We ran ωB97X-D3(BJ) on gaseous V(O)Me3⁺ (doublet, rearranged, cation of: trimethyloxovanadium) and found that its Hirshfeld charge on V is 0.69 e, its Hirshfeld charge on O is -0.22 e, its Hirshfeld atomic spin population of vanadium is 1.05 and its Hirshfeld atomic spin population of oxygen is -0.10.
We ran ωB97X-D3(BJ) on gaseous V(SH)3⁻ (quartet, anion of: tris(sulfanyl)vanadium) and found that its Hirshfeld charge on V is 0.10 e, its q_Hirshfeld per SH ligand is -0.37 e, its Hirshfeld atomic spin population of vanadium is 2.83 and its Hirshfeld spin population on each sulfanyl ligand is 0.06.
When gaseous VO(OH)2⁻ (triplet, anion of: dihydroxooxovanadium) is calculated with ωB97X-D3(BJ), the Hirshfeld charge on V is 0.25 e, the Hirshfeld charge of the lone O atom attached to the central V atom is -0.54 e, the sum of the O and H Hirshfeld charges in each hydroxo ligand is -0.36 e, the Hirshfeld atomic spin population of vanadium is 1.98, the spin population (Hirshfeld) of the terminal oxygen attached to the central vanadium is -0.07 and the net Hirshfeld spin on each coordinated OH group is 0.05.
When gaseous V(CF3)Cl3⁺ (singlet, cation of: trichloro(trifluoromethyl)vanadium) is calculated with ωB97X-D3(BJ), the Hirshfeld charge on V is 0.43 e, the net Hirshfeld charge on the CF3 ligand is 0.17 e and the Hirshfeld charge on each Cl atom is 0.13 e.
We ran ωB97X-D3(BJ) on gaseous V(vinyl)Cl3⁻ (triplet, anion of: trichloro(vinyl)vanadium) and found that its Hirshfeld charge on V is 0.25 e, its q_Hirshfeld(vinyl) is -0.29 e, its Hirshfeld charge on each Cl atom is -0.31 e, its Hirshfeld atomic spin population of vanadium is 1.84, its net spin population on the vinyl moiety from Hirshfeld partitioning is 0.02 and its Hirshfeld spin population per Cl atom is 0.05.
When gaseous VCl3I (name: trichloroiodovanadium) is calculated with ωB97X-D3(BJ), the Hirshfeld charge on V is 0.28 e, the Hirshfeld charge on each Cl atom is -0.09 e, the Hirshfeld charge on I is -0.01 e, the Hirshfeld atomic spin population of vanadium is 0.96, the Hirshfeld spin population per Cl atom is 0.02 and the Hirshfeld atomic spin population of iodine is -0.01.
When gaseous VCl (name: vanadium monochloride) is calculated with ωB97X-D3(BJ), the Hirshfeld charge on V is 0.33 e, the Hirshfeld charge on Cl is -0.33 e, the Hirshfeld atomic spin population of vanadium is 3.91 and the Hirshfeld atomic spin population of chlorine is 0.09.
We ran ωB97X-D3(BJ) on gaseous VCp2⁺ (triplet, cation of: bis(cyclopentadienyl)vanadium) and found that its Hirshfeld charge on V is 0.40 e, its Hirshfeld charge of each Cp ring is 0.30 e, its Hirshfeld atomic spin population of vanadium is 1.90 and its Hirshfeld spin population on each cyclopentadienyl ligand is 0.05.